Calculated properties

[r2SCAN] MgAgBi intermetallic [F-43m, No. 216]: volume per atom = 24.8 Å3/atom
[PBEsol] manganese ruthenium cobalt silicide (MnRuCoSi) [F-43m, No. 216], (110) facet, 6.1 Å slab: density of states within about 0.2 eV of the Fermi energy = 0.901 states/eV per atom, spin polarization P close to the Fermi level = 17.29 %, max. atomic spin moment ms = 3.236 μB
[SevenNet-l3i5 (machine-learned potential)] Co2Cu2Al intermetallic [I4/mmm, No. 139] (remark: doubtful: it relaxed to a cell whose proportions differ from the given one's by over 8%; without LO-TO splitting): ω_max(Γ) = 372 cm-1
[r2SCAN] vanadium silver telluride (V4AgTe8) [I-4m2, No. 119], Ag(Te)⁰ defect (4-fold site), supercell of 26 atoms: density of states within about 0.4 eV of the Fermi energy = 0.511 states/eV per atom, spin polarization P close to the Fermi level = 41.68 %, total spin moment ms of the cell = 13.12 μB, max. atomic spin moment ms = 1.996 μB
[SevenNet-l3i5 (machine-learned potential)] copper iron cobalt germanide (CuFeCoGe2) [P2/c, No. 13], Au(Cu) defect, site fraction 1/6: ΔE_sub = 0.45 eV
[WC] Li2O [Pnma], (001) surface, 8.7 Å film: ionization potential = 3.79 eV
[r2SCAN] AgCu4 [C2/m], (001) surface, 12.4 Å film (remark: doubtful): density of states within about 0.2 eV of the Fermi energy = 0.326 states/eV per atom
[PBEsol] Bi2Ge2Te5 [P1, No. 1], Bi(Te)⁰ defect (site 5 of 10), supercell of 36 atoms: calculated gap between the highest occupied and lowest unoccupied levels = 0.000 eV
[MS0] rubidium potassium iodide (RbK2I3) [P-3m1, No. 164]: calculated widest DOS gap near the Fermi level EF = 4.780 eV, calculated gap between the highest occupied and lowest unoccupied levels = 4.780 eV
[HSE06] tungsten molybdenum oxide (WMo2O6) [P4_2/mnm, No. 136], (100) facet, 7.4 Å slab: calculated band-gap energy = 0.00 eV
[r2SCAN] ScNiCu intermetallic [I4mm, No. 107]: calculated band-gap energy = 0.00 eV
[GAM] Cu7Zn2 intermetallic [P-62m, No. 189], (10-10) facet, 6.0 Å slab: density of states within about 0.2 eV of the Fermi energy = 0.333 states/eV per atom
[HSE12s] Ta2NbW5 intermetallic [I4/mmm, No. 139], (100) facet, 6.8 Å slab: density of states within about 0.2 eV of the Fermi energy = 0.743 states/eV per atom
[r2SCAN] Co3Ga2Al2 intermetallic [R-3m, No. 166], (0001) facet, 19.2 Å slab: density of states within about 0.2 eV of the Fermi energy = 0.743 states/eV per atom
[HSE06] As2BaO8Ti [C2/m, No. 12], Si(As) defect, site fraction 1/8: a = 8.527 Å, unit cell dimension b = 5.430 Å, c lattice constant = 7.792 Å, avg. dopant–NN distance (4 neighbors) = 1.628 Å, relative change in volume per atom = -0.014 %
[PBEsol] CrCo2 intermetallic [Cmcm, No. 63], (001) facet, 9.8 Å slab (remark: doubtful): magnetic moment = 0.21 μB/atom
[PBEsol] titanium oxide (TiO2), (001)-cut slab, t ≈ 7 Å, outermost Ti atoms replaced with V: ionization potential = 5.07 eV
[HSE06] Ag3CuIn3 intermetallic [P6_3/mmc, No. 194], (0001) facet, 11.2 Å slab: calculated band-gap energy = 0.00 eV
[PBEsol] ZrCo2Zn [P4/mmm], Cd substituting for Zn, 1 in 8: density of states within about 0.4 eV of the Fermi energy = 0.340 states/eV per atom
[PBEsol] FeCo3 intermetallic [Pm-3m, No. 221] (remark: doubtful: the cell and its end members may not have kept one structure): mixing energy relative to Fe and Co in the Fm-3m structure = -4.691 meV atom⁻¹
[r2SCAN] hexagonal BaFeO3, Co(Fe) defect (site 2 of 2), site fraction 1/6: density of states within about 0.4 eV of the Fermi energy = 0.167 states/eV per atom, spin polarization P close to the Fermi level = -75.98 %, total spin moment ms of the cell = 19 μB, max. atomic spin moment ms = 3.810 μB
[HSE06] FePt3 intermetallic [P6_3/mmc, No. 194], V(Pt)⁰ defect, 24-atom supercell, Pt-rich conditions (remark: doubtful: it includes the strain energy of another functional's geometry): energy of formation = 1.75 eV
[r2SCAN] Al4InP3Sb2 [R3m, No. 160], Cd(In) defect, site fraction 1/4: ΔE_sub = 0.53 eV
[r2SCAN] Ag4BrCl2I [I-4, No. 82]: polycrystalline P-wave velocity = 2.689 km/s, transverse sound velocity vt of the polycrystalline aggregate = 0.661 km/s, Debye temperature from elastic wave velocities = 72.67 K
[PBEsol] NiAs-type NiPo, Po(i)⁰ defect, supercell of 32 atoms: density of states within about 0.4 eV of the Fermi energy = 0.644 states/eV per atom
[HSE06] MnCu2In [Fm-3m], (110) surface, 8.6 Å film (remark: doubtful: it includes the strain energy of another functional's geometry): γ_surf = 1.05 J m-2
[r2SCAN] gamma-CMo, Ta(Mo) defect, site fraction 1/18: a = 2.916 Å, c lattice constant = 2.823 Å, avg. dopant–NN distance (6 neighbors) = 2.226 Å, relative change in volume per atom = 0.605 %
[r2SCAN+D3(BJ)] MgCd2S3 [Cmc21], (100) surface, 12.2 Å film: γ_surf = 0.58 J m-2
[SG4] YZnSn2 intermetallic, (100)-cut slab, t ≈ 9 Å, outermost Sn atoms replaced with In: WF = 3.96 eV
[vdW-DF-C09] AuC2SiTa4 [P-6m2, No. 187], Cu(Au) defect, site fraction 1/4: density of states within about 0.4 eV of the Fermi energy = 0.437 states/eV per atom
[PBEsol] xifengite (Fe5Si3), Co(Si) defect, site fraction 1/12: density of states within about 0.4 eV of the Fermi energy = 0.885 states/eV per atom, spin polarization P close to the Fermi level = -30.56 %, total spin moment ms of the cell = 32.82 μB, max. atomic spin moment ms = 2.179 μB
[BEEF-vdW] HfPd5Zn intermetallic [P4/mmm, No. 123]: density of states within about 0.4 eV of the Fermi energy = 0.495 states/eV per atom